Calculated properties

* V_O near the a-SiO2/a-InGaZnO4 interface, layer: amorphous SiO2, distance from interface 1: 3.2 Å, bonded atoms: 2 Si: TASK (remark: one site in one model; a metastable level in HSE06; the same calculation in HSE06 missed its lab check) +1/0 trap level above the valence band edge of amorphous InGaZnO4 0.28 eV
* oxygen vacancy with incorporated hydrogen near the interface between amorphous Al2O3 and the amorphous InGaZnO4 beneath it, distance from interface 2 into the amorphous InGaZnO4: 6.6 Å: HSE06 (remark: one site in one model; a metastable level; the passivant doesn't stay bonded at the defect; includes a wider rearrangement of the stack; this method missed its lab check) +2/+1 trap level above the valence band edge of amorphous InGaZnO4 1.60 eV